{"compound": "gas-phase oxidative addition NbHCp2 + Si2H6 → NbH(SiH3)2Cp2", "method": "ωB97X-D3(BJ)", "Hirshfeld charge q_Nb in reactant 1 [e]": 0.39, "interatomic distance of the second reactant's Si–Si bond involved in the reaction [Å]": 2.33, "MBO of the reacting Si–Si bond in reactant 2": 0.95, "q(Si) (Hirshfeld, reacting atom of reactant 2) [e]": 0.2}